First-principles data

rMS-RPBEl run on SrCa4Mg, (110) film, approximately 8 Å thick, indexed in the ordered unit cell, with Ba on the outermost Ca sites finished: density of states N(E) averaged over approximately EF ± 0.2 eV = 1.381 states/eV per atom
HISS+SOC run on CaPtAl, (100) film, thickness ≈ 7 Å, Si substituted for the outermost Al finished: density of states N(E) averaged over approximately EF ± 0.2 eV = 0.274 states/eV per atom
r2SCAN meta-GGA run on Sc5SiTe4(100) surface (No. 87), slab thickness = 4.5 Å finished: density of states N(E) averaged over approximately EF ± 0.2 eV = 0.678 states/eV per atom
BEEF-vdW run on Ti4GaAlN2 (No. 187) finished: density of states N(E) averaged over approximately EF ± 0.2 eV = 0.453 states/eV per atom